Calculations on Ti on Ga's site near the interface of amorphous Al2O3 on amorphous InGaZnO4 (0.5 Å into the amorphous InGaZnO4 from interface 2, at a site bonded to 5 O) with HSE06 hybrid DFT (remark: one site in one model; this method missed its lab check) yield an isotropic part of the 47Ti hyperfine tensor at the atom with the largest spin, charge state 0 of 24.0 MHz.
With HSE06 (partly with r2SCAN force constants) + T-matrix, we obtain for Cr on C's site in C (space group Fd-3m) (neutral, 2 unpaired electrons) (remark: not checked against measurements; leaves out scattering by the defect's spin or reorientation; from a small supercell, whose images affect the defect strongly) a lowest resonant phonon-scattering frequency, sharp or broad, from the scattering phase shifts of 7.1 THz.
Calculations on the removal of one surface atom as InCl3(g) on initially bare amorphous InGaZnO4 surface at an adsorbed HCl coverage of 7.7 nm⁻² (1.16 nm² cell) with rev-vdW-DF2//r2SCAN+rVV10 (remark: not checked against measurements; a rebuilt layer, which a real surface needn't reach; an upper bound; one patch of a glass that a learned potential made) yield an energy of removal at the most favourable site found, using surface ligands where any are needed of 3.80 eV.
With r2SCAN-D4/SMD//B3LYP-D4, we obtain for the Si(OH)3-Ge(SiH3)3 + HO2⁻ reaction in aqueous solution (Si–Ge bond oxidation, SiGe cluster model) (3 further explicit waters, etchant at 1 mol/L, multistep oxidation) (remark: this method missed its lab check) a relative free energy of the product complex (PC) at 25 °C, with the sum of the isolated reactants set to zero of -448.0 kJ/mol.
Calculations on the SiHCl3* → SiHCl2* + Cl* step on CsCl-type RuSi(110) with Ru/Si termination and a PF3 precoverage of 3.1 nm⁻² (0.97 nm² cell) with harmonic transition-state theory on rev-vdW-DF2 (remark: this method missed its lab check on clean surfaces' barriers; the path may rise further; only an estimate, as no saddle converged) yield a log10 of the forward rate constant in s⁻¹ at 200 °C of 6.9, a log10 of the forward rate constant in s⁻¹ at 300 °C of 7.7, a log10 of the forward rate constant in s⁻¹ at 400 °C of 8.2, a log10 of the reverse rate coefficient in s⁻¹ per surface site at 300 °C, for unit coverages of the reacting species of 2.5 and a base-10 logarithm of the reaction probability per incident gas molecule at 300 °C, if not blocked by the layer of -4.8.
Calculations on Er-substituted polar orthorhombic HfO2 with Er on 6.25% of cation sites and 1.56% of the O sites vacant to compensate it (clamped to the polar phase's (111) plane at +2% biaxial strain, in its own lowest orientation, one quasi-random Hf30Er2O63 cell) with r2SCAN meta-GGA (remark: not checked against measurements) yield a ΔE relative to the polar Pca2_1 film of 0.0 meV per formula unit.
Calculations on chromium in an interstitial position (Cr_i) in ordered Hf0.5Zr0.5O2 (space group P2_1) (an ordered alloy) with DD-RSH-CAM (remark: a lower state may be missing; this method missed its lab check on levels) yield a ZPL energy for hole capture by the +2 charge state of 4.51 eV, a Franck–Condon relaxation energy on hole trapping by the +2 charge state of 2.37 eV, a ⟨ħω⟩ (h⁺ capture, initial q = +2) of 51 meV, a lower limit on the Huang–Rhys factor for hole capture by a center of charge +2 of 46.2, a classical nonradiative hole-trapping barrier (defect charge +2 before capture) of 0.49 eV and an emission peak energy for radiative hole capture in charge state +2 of 2.15 eV.
Calculations on an O atom (bonded to 2 Ga and 1 Zn; 2.82 Å from the defect) at an O vacancy holding one H (charge +1; as H on metal; the missing O was bonded to 1 Ga and 3 Zn; nearest metals Zn at 2.0 Å, Zn at 2.0 Å, Ga at 2.1 Å, Zn at 2.1 Å and Ga at 3.2 Å) in gallium zinc oxide (amorphous, 1 Ga per 1 Zn) with LAK on r2SCAN geometries (remark: such values missed their lab check; a learned potential made the glass) yield a ¹⁷O quadrupolar coupling constant C_Q of 5.10 MHz.
Calculations on the etch step (*N)2(*NH)SiF + HCl(g) → (*N)(*NH)SiClF + *NH (HCl breaking the Si-N back bond (to *N)) on beta-Si3N4 (0001) surface bearing 6.0 NH2 and 6.0 NH per nm² (1.50 nm² cell) with transition-state theory on rev-vdW-DF2//r2SCAN+rVV10 (remark: r2SCAN+rVV10 missed its lab check on barriers; a higher saddle may lie on the way; the saddle covers only a later part of the step) yield a log10 of the rate per vacant site in s⁻¹ for barrier crossing from the gas phase, 1 Torr and 250 °C of -13.5, a log10 of the rate per vacant site in s⁻¹ for barrier crossing from the gas phase, 1 Torr and 600 °C of -7.1, a log10 of the rate constant (s⁻¹) from the adsorbed state at 25 °C of -29.5, a log10 of the rate constant (s⁻¹) from the adsorbed state at 250 °C of -11.2 and a log10 of the rate constant (s⁻¹) from the adsorbed state at 600 °C of -1.5.
With r2SCAN ΔSCF on r2SCAN+rVV10 geometries, we obtain for a Cl atom (in ClHf; bonded to Hf) of the adsorbed product of the step O-H* + (O)2HfCl2* → (O)3HfCl* + HCl (earlier: HfCl4 binds at O-H and loses Cl as HCl, then the grafted group loses Cl as HCl to another O-H) on hydroxylated monoclinic HfO2(001), with 7.6 bridging OH per nm² (coverage 0.95 per nm²) (remark: its lab check passed, but had no case like this; the product may have lower forms) a Cl 2p3/2 binding energy (referenced to the vacuum level of the adsorbate-free surface, calibrated to one measured line) of 203.57 eV.
Calculations on a substitutional molybdenum impurity at the zinc site (MoZn) in ordered Mg0.5Zn0.5O (space group Pmc2_1) (an ordered alloy) with DD-RSH-CAM (remark: less sure for a partly filled d or f shell; the host's gap may be too wide) yield a (4+/3+) level relative to the valence band maximum of 1.18 eV, a (4+/3+) level's depth below the conduction band minimum of 4.56 eV, a (3+/2+) level relative to the valence band maximum of 2.31 eV and a (3+/2+) level's depth below the conduction band minimum of 3.42 eV.
Calculations on an ordered monolayer of the carboxylic acid C7H5F9O2 (R-COOH → RCOO* + ½ H2, R = 1H,1H,2H,2H-perfluorohexyl) on uncoated RuAl(110) substrate (2.66 molecules per nm², 1 per cell) with r2SCAN+rVV10 on rev-vdW-DF2 geometries (remark: this kind of calculation missed its lab check; r2SCAN+rVV10's magnetism here may be an artefact; such changes were mostly too negative) yield a ΔΦ of -0.82 eV.
Calculations on a surface Ga atom (bonded to 4 O, and to 2 O of the adsorbate; 1.9 Å below the adsorbate-free surface's top heavy atom) beside the adsorbed product of the step OH* + CF3COOH → O2CCF3* + H2O on hydroxylated (010) face of beta-Ga2O3 bearing 5.8 terminal and 5.8 bridging OH groups per square nanometer (coverage 0.73 per nm²) with HSE06 ΔSCF on r2SCAN+rVV10 geometries (remark: its lab check passed, but had no case like this; the product may have lower forms) yield a Ga 2p3/2 core-level shift with respect to the substrate line of 0.27 eV.
With r2SCAN meta-GGA, we obtain for an O atom (bonded to 1 Ga and 2 Zn; 2.82 Å from the defect) at an O vacancy (charge +2; the missing O was bonded to 2 Ga and 1 Zn; nearest metals Ga at 1.8 Å, Zn at 2.3 Å, Ga at 2.4 Å, Ga at 3.1 Å and Ga at 3.1 Å) in amorphous Ga-Zn oxide (Ga:Zn = 2:1) (remark: not checked against measurements; a learned potential made the glass; without the cell's charged background, about 0.2 eV higher per unit of positive charge; with the core hole its sign may differ) an initial-state ΔBE(O 1s) vs. the O mean in the defect-free film of -1.05 eV and an O 1s binding energy shift without final-state effects, relative to the same atom in the absence of the defect of 0.32 eV.
Calculations on [Hf(OH)4(H2O)2](aq) + C4H6O5 ⇌ [Hf(C4H3O5)(OH)(H2O)3](aq) + 2 H2O (ligand, in any protonation state: L-malate) with r2SCAN-D4/SMD//B3LYP-D4 with 12 explicit outer waters (remark: not checked against measurements, and ωB97M-V/SMD's mean absolute error on binding constants is 2.5 log units) yield a log K at 25 °C of 11.0.
Calculations on randomly placed Cl atoms on Zr sites in Al3Zr (space group I4/mmm) (D023 structure, 5.8 per 100 lattice sites, or 23% of the Zr sites, atoms at rest, averaged over directions) with r2SCAN + Kubo-Greenwood on PBEsol geometries (remark: many defects may have changed form on relaxing) yield a ρ_res of 187 micro-ohm cm and a residual electrical resistivity normalized by defect concentration of 32 μΩ cm per % of sites.
With r2SCAN meta-GGA, we obtain for interstitial H near the interface of HfO2 on GaAs(110) (1.9 Å into the GaAs from interface 2, the lower (110) face of GaAs against HfO2, bonded to 1 As + 1 Ga at charge +1, bonded to 1 Ga at charge -1, Fermi level at the VBM of GaAs, against H2 molecules) (remark: one site in one model; not checked against measurements) a defect formation energy in charge state 0 of 1.70 eV.
Calculations on an O vacancy near an interface of the ZrO2/SiO2/Si(001) stack (1.8 Å into the amorphous ZrO2 from interface 3, the second interface of SiO2 with ZrO2, at a site bonded to 3 Zr) with HSE06 hybrid DFT (remark: one site in one model) yield a net spin magnetic moment in charge state 0 of 0.00 μ_B and a shortest Zr-Zr distance across the vacancy in charge state 0 of 3.17 Å.
With r2SCAN meta-GGA, we obtain for an O atom (neighbours Ga at 1.85 Å (which has 4 O), In at 2.01 Å (5 O), In at 2.09 Å (5 O)) in a-InGaZnO (In:Ga:Zn = 1:2:1) (defect-free, quenched sample 5) (remark: not checked against measurements; a learned potential made the glass) an initial-state ΔBE(O 1s) vs. the O mean in the defect-free film of -0.61 eV.
Calculations on the band of the C-H stretch of CH bonded to two C and Ru (4 modes per cell) at the reacting site after the step Si-H* + Ru(EtCp)(dmpd) → Si-Ru(EtCp)* + Hdmpd (dmpd = 2,4-dimethylpentadienyl) on H-passivated Si(100)-2×1 surface made up of H–Si–Si–H dimers (1.2 nm² cell) with DFT (PBEsol) (remark: not checked against measurements; the product may have lower forms) yield an integrated IR absorption intensity per cell, polarised along the surface normal of 1.2 km/mol.
With PBEsol ΔSCF on r2SCAN geometries, we obtain for the silicon-antimony pair (SiGe–SbGe) in germanium (at the measured lattice, charge +1, atom: Ge with 3 Ge at 2.44 to 2.45 Å and 1 Sb at 2.63 Å, 2.6 Å from the defect) (remark: such values missed their lab check; one k-point can split like atoms by about 0.3 eV) a ΔEB(Ge 2p) relative to the perfect crystal of 0.40 eV.
Calculations on GaAlAs2 (P-4m2) with Zn on 3.12% of the Al sites (3.4×10²⁰ cm⁻³) (ordered alloy, periodic array of neutral dopants, at the undoped r2SCAN lattice, no spin-orbit coupling) with r2SCAN meta-GGA (remark: not checked against measurements) yield a Fermi velocity relative to that of the undoped band, corrected for supercell zone folding of 0.96, a spectral weight of the unfolded band at the Fermi surface of 90 %, a Zn band character at EF of 2.2 % and a host band weight on the substitution site before doping (at the Fermi surface) of 0.2 %.
With r2SCAN-D4//ωB97X-D3(BJ), we obtain for the gas-phase ion-pair formation e⁻ + IrCp(NCMe) → IrCp⁻ + MeCN⁺ + e⁻ (NCMe: acetonitrile) (remark: not checked against measurements) a thermochemical threshold Eth(0 K) of 13.67 eV.
With CCSD(T)//ωB97X-D3(BJ), we obtain for the gas-phase dissociative ionization e⁻ + InMe3(SMe2) → InMe2(SMe2)⁺ + CH3 + 2 e⁻ (remark: not checked against measurements) a thermochemical threshold Eth(0 K) of 7.89 eV.